Within DFT-LDA, the (110) surface of ordered Ge0.4Si0.6 (C2/c) (H-terminated 14.0 Å slab) is found to have an EA of 3.82 eV.